Computed values

* a free-standing (101) film of 5 cation layers cut from tetragonal (P42/nmc) ZrO2, indexed on a 3.6 × 3.6 × 5.2 Å cell, with 1 NH3 taken up on each face per 45 Å² cell: LDA on r2SCAN+rVV10 geometries (remark: not checked against measurements) surface energy (mean of both faces, relative to the crystal and free NH3 at 0 K) 0.87 J/m², energy relative to the bulk monoclinic (P21/c) phase and free NH3 at 0 K 302.4 meV per cation, energy of the crystal that it was cut from relative to the bulk monoclinic (P21/c) phase 54.7 meV per cation, energy change from the bare film (per NH3 taken up, negative if favorable) -1.527 eV
* free-standing SnO2(110) thin film (rutile, P42/mnm, 3 cation layers), clean surface: r2SCAN on r2SCAN+rVV10 geometries (remark: not checked against measurements) surface energy (mean of both faces) 1.38 J/m², energy relative to the bulk rutile (P42/mnm) phase 617.5 meV per cation, magnitude of the difference between its faces' vacuum levels 0.00 eV
* (001)-oriented freestanding β-Ga2O3 (C2/m) film 6 cation layers thick, Miller indices referred to a 12.2 × 3.0 × 5.8 Å cell, 2×1 surface cell, 4 HF adsorbed per 37 Å² cell on each surface: r2SCAN+rVV10 (remark: not checked against measurements) surface energy (mean of both faces, relative to the crystal and free HF at 0 K) -0.89 J/m², energy relative to the bulk β (C2/m) phase and free HF at 0 K -172.3 meV per cation, energy change from the bare film (per HF taken up, negative if favorable) -1.604 eV
* a free-standing (10-10) film of 8 cation layers cut from wurtzite (P63mc) GaN, bare: r2SCAN on r2SCAN+rVV10 geometries (remark: not checked against measurements) surface energy (mean of both faces) 1.88 J/m², energy relative to the bulk wurtzite (P63mc) phase 241.8 meV per cation, magnitude of the difference between its faces' vacuum levels 0.00 eV
* vacuum-separated HfO2 (011) slab containing 7 cation layers and constructed from the monoclinic structure (space group P21/c), clean surface: HSE06 on r2SCAN+rVV10 geometries (remark: not checked against measurements) surface energy (mean of both faces) 1.76 J/m², energy relative to the bulk monoclinic (P21/c) phase 584.7 meV per cation, magnitude of the difference between its faces' vacuum levels 0.51 eV
* vacuum-separated Hf0.5Zr0.5O2 (010) slab containing 7 cation layers and constructed from the monoclinic structure (space group P21/c), alternately stacked hafnium and zirconium planes, uncoated: one-shot HSE06 on r2SCAN+rVV10 orbitals and geometries (remark: not checked against measurements) surface energy (mean of both faces) 1.39 J/m², energy relative to the bulk monoclinic (P21/c) phase 329.0 meV per cation
* free-standing TiO2(101) thin film (rutile, P42/mnm, 3 cation layers), clean surface: one-shot HSE06 on r2SCAN+rVV10 orbitals and geometries (remark: not checked against measurements) surface energy (mean of both faces) 1.27 J/m²
* (2 0 1)-oriented PdAl surface in #198, outer planes as cut: Al/Al/Pd/Pd at depths of 0.0/0.3/0.5/0.7 Å: RPBE//rev-vdW-DF2 (remark: not checked against measurements) surface energy 1.64 J/m²
* WSi2, (2 1 -1) facet, C11b structure, unreconstructed, vicinal to (110), third lowest-energy edge termination in PBEsol at midway chemical potentials, whose least coordinated atom is W with 5 neighbours, with 1 fewer Si atom per period than the crystal and its terraces would have: PBEsol (remark: not checked against measurements) surface energy (chemical potentials midway between the pure elements' limits) 3.48 J/m²
* (0 1 1)-oriented Ni2Si surface in #62, outer planes as cut: Ni2/Si2/Si2/Ni2 at depths of 0.0/0.2/1.1/1.2 Å, axes: 5.0 × 3.7 × 7.0 Å: optB88-vdW//rev-vdW-DF2 (remark: not checked against measurements) surface energy (at mid-range chemical potentials) 2.08 J/m²
* (1 0 2)-oriented Rh2Si surface in #62, outer planes as cut: Rh/Rh/Si/Si at depths of 0.0/0.5/0.7/0.9 Å, axes: 5.5 × 3.9 × 7.4 Å: rev-vdW-DF2 (remark: not checked against measurements) surface energy (at mid-range chemical potentials) 2.23 J/m², surface energy (Si-poor limit) 2.38 J/m², surface energy (Si-rich limit) 2.09 J/m²
* (1 0 0)-oriented Pt2Si surface in #139, axes: 4.0 × 4.0 × 6.0 Å: optB88-vdW//rev-vdW-DF2 (remark: not checked against measurements) surface energy 1.64 J/m²
* (10-10)-oriented TaSi2 surface in #181, outer planes as cut: Ta/Si2/Si/Ta2 at depths of 0.0/0.7/1.3/2.1 Å: RPBE//rev-vdW-DF2 (remark: not checked against measurements) surface energy (at mid-range chemical potentials) 2.38 J/m²
* (0 2 1)-oriented NiSi2 surface, CaF2 type, unreconstructed, vicinal of (111), intact Si-Ni-Si terrace layer, lowest-energy edge (PBEsol, midpoint μ), min. CN = 6 at Si, ΔN_Si = +1 per period vs. bulk + terraces: PBEsol (remark: not checked against measurements) surface energy (chemical potentials midway between the pure elements' limits) 1.52 J/m²
* free-standing rock-salt (Fm-3m) ZnO(110) slab with 9 cation layers, clean surface: LDA on r2SCAN+rVV10 geometries (remark: not checked against measurements) surface energy (mean of both faces) 1.83 J/m², energy relative to the bulk wurtzite (P63mc) phase 543.2 meV per cation, energy of the crystal that it was cut from relative to the bulk wurtzite (P63mc) phase 216.6 meV per cation, magnitude of the difference between its faces' vacuum levels 0.00 eV
* PtSi in Pnma, (201) surface, outer planes as cut: Pt/Si/Pt/Si at depths of 0.0/0.1/0.3/0.6 Å, axes: 5.7 × 3.6 × 6.0 Å: rev-vdW-DF2 (remark: not checked against measurements) surface energy 1.52 J/m²
* a free-standing (100) film of 6 cation layers cut from θ (C2/m) Al2O3, indexed on a 11.8 × 2.9 × 5.6 Å cell, 2×1 cell, with 2 HF taken up on each face per 33 Å² cell: r2SCAN on r2SCAN+rVV10 geometries (remark: not checked against measurements) surface energy (mean of both faces, relative to the crystal and free HF at 0 K) -0.40 J/m², energy relative to the bulk α (corundum, R-3c) phase and free HF at 0 K -13.0 meV per cation, energy of the crystal that it was cut from relative to the bulk α (corundum, R-3c) phase 54.6 meV per cation, energy change from the bare film (per HF taken up, negative if favorable) -1.216 eV